{"compound": "ordered AlP₀.₂₅As₀.₇₅", "space_group": "Amm2, #38", "system": "substitutional Sb on the As site (SbAs) (site 2 of 2), 1 out of 12", "method": "PBE", "remark": "doubtful: it includes the strain energy of another functional's geometry", "substitution energy [eV]": 1.0}
{"compound": "B2 NiAl", "space_group": "Pm3̄m, #221", "system": "substitutional Zn on the Al site (ZnAl), 1 out of 16", "method": "PET-MAD-S 1.6 (machine-learned potential)", "substitution energy [eV]": 0.7}
{"compound": "In₃Al₃PAs₅", "space_group": "P3m1, #156", "system": "substitutional Ge on the Al site (GeAl) (site 2 of 3), 1 out of 9", "method": "MACE-MPA-0 (machine-learned potential)", "substitution energy [eV]": 1.3}
{"compound": "GeBi₂Sb₂Te₇", "space_group": "P3m1, #156", "system": "substitutional As on the Te site (AsTe) (site 2 of 7), 1 out of 21", "method": "LDA", "remark": "doubtful: it includes the strain energy of another functional's geometry", "substitution energy [eV]": 0.7}
{"compound": "beta-Si₃N₄", "system": "substitutional In on the Si site (InSi), 1 out of 12", "method": "PBE", "substitution energy [eV]": 5.8}
{"compound": "HfSnGe₂O₈", "space_group": "I4̄, #82", "system": "substitutional Sb on the Ge site (SbGe) (site 1 of 2), 1 out of 8", "method": "PBEsol", "remark": "doubtful: it includes the strain energy of another functional's geometry", "substitution energy [eV]": 1.6}
{"compound": "InGaAl₂N₄", "space_group": "Cm, #8", "system": "substitutional Si on the Al site (SiAl) (site 2 of 4), 1 out of 8", "method": "PBEsol", "substitution energy [eV]": 1.8}
{"compound": "LiMg₇", "space_group": "P6̄m2, #187", "system": "substitutional Ag on the Mg site (AgMg) (site 1 of 4), 1 out of 28", "method": "LAK", "remark": "doubtful: it includes the strain energy of another functional's geometry", "substitution energy [eV]": -0.1}
{"compound": "GaAl3P2As2", "space_group": "Pm", "system": "Sn substituting for Ga, 1 in 4", "method": "MACE-MPA-0 (machine-learned potential)", "substitution energy [eV]": 0.9}
{"compound": "4H-SiC", "system": "substitutional P on the C site (PC) (site 2 of 2), 1 out of 16", "method": "r2SCAN", "remark": "doubtful: it includes the strain energy of another functional's geometry", "substitution energy [eV]": 3.2}
{"compound": "Ti₂TaNbRu₄", "space_group": "R3̄m, #166", "system": "substitutional Zr on the Nb site (ZrNb), 1 out of 4", "method": "PBEsol", "substitution energy [eV]": -0.9}
{"compound": "Hf₃WAl₂C₂", "space_group": "P3m1, #156", "system": "substitutional B on the C site (BC) (next to 3 Hf and 3 W), 1 out of 8", "method": "PBEsol", "substitution energy [eV]": 0.2}
{"compound": "L21 ScCu₂In", "system": "substitutional Al on the In site (AlIn), 1 out of 8", "method": "PBE", "remark": "doubtful", "substitution energy [eV]": -0.4}
{"compound": "Pb₂ZrTiO₆", "space_group": "P4mm, #99", "system": "substitutional Bi on the Zr site (BiZr), 1 out of 4", "method": "PET-OMat-S (machine-learned potential)", "remark": "doubtful: it relaxed to a cell whose proportions differ from the given one's by over 8%", "substitution energy [eV]": 7.8}
{"compound": "SrPd₂Ge₂", "space_group": "I4/mmm, #139", "system": "substitutional Pt on the Pd site (PtPd), 1 out of 10", "method": "PET-OMat-S (machine-learned potential)", "substitution energy [eV]": -0.2}
{"compound": "Pt₃S₂Se₄", "space_group": "P3m1, #156", "system": "substitutional Cl on the S site (ClS) (site 1 of 2), 1 out of 8", "method": "SevenNet-l3i5 (machine-learned potential)", "remark": "doubtful: it includes the strain energy of another functional's geometry", "substitution energy [eV]": 0.0}
{"compound": "ThPd", "space_group": "Pnma, #62", "system": "substitutional Ag on the Pd site (AgPd), 1 out of 16", "method": "PET-OMat-S (machine-learned potential)", "substitution energy [eV]": 1.5}
{"compound": "WSiC2", "space_group": "P3m1", "system": "N substituting for C (next to 4 Si), 1 in 16", "method": "rev-vdW-DF2", "remark": "doubtful: it includes the strain energy of another functional's geometry", "substitution energy [eV]": -1.6}
{"compound": "Co₄Ti₃Al", "space_group": "Im3̄m, #229", "system": "substitutional Ge on the Al site (GeAl), 1 out of 4", "method": "PET-OMat-S (machine-learned potential)", "substitution energy [eV]": 0.6}
{"compound": "In₃ScAl₂N₆", "space_group": "P31m, #157", "system": "substitutional Hg on the In site (HgIn), 1 out of 9", "method": "PBE", "substitution energy [eV]": 3.3}
{"compound": "LaNi2SnSi", "space_group": "I4mm", "system": "In substituting for Si, 1 in 5", "method": "r2SCAN+rVV10", "substitution energy [eV]": 0.4}
{"compound": "ordered Ge₂.₅Si₀.₅N₄", "space_group": "Pm, #6", "system": "substitutional Sb on the Ge site (SbGe) (site 1 of 5), 1 out of 10", "method": "PBE", "substitution energy [eV]": 3.5}
{"compound": "ordered Si₀.₅Ge₀.₃₇₅Sn₀.₁₂₅", "space_group": "R3m, #160", "system": "substitutional Bi on the Sn site (BiSn), 1 out of 4", "method": "PET-OMAD-S (machine-learned potential)", "substitution energy [eV]": 0.9}
{"compound": "PdNi₃Si₄", "space_group": "Pm, #6", "system": "substitutional Cu on the Ni site (CuNi) (site 3 of 3), 1 out of 12", "method": "r2SCAN", "remark": "doubtful: it includes the strain energy of another functional's geometry", "substitution energy [eV]": 1.2}